DFT results

According to DFT-r2SCAN, tetragonal Cu2Nb in I4/mmm, no. 139 (at the lattice parameters of MoCu2) has a mean density of states in a window of roughly ±0.2 eV centred on EF of 0.590 states/eV per atom, a mean Fermi velocity ⟨vF⟩ of 6.292 10⁵ m/s, a polycrystalline shear modulus in the Voigt-Reuss-Hill approximation of 68.61 GPa, an E_VRH of 186.4 GPa, an elastic stiffness coefficient c11 of 335.9 GPa and an elastic stiffness coefficient c12 of 152.8 GPa.